Calculated properties

* In vacancy near the interface of Al2O3 on In-terminated InP(001), 9.4 Å into the InP from interface 2, the lower cation-terminated (001) face of InP against Al2O3, at a site bonded to 4 P: HISS (remark: one site in one model; the defect moves or rebonds away from this site; the same calculation in HSE06 missed its lab check) +1/-3 CTL relative to the InP VBM 1.27 eV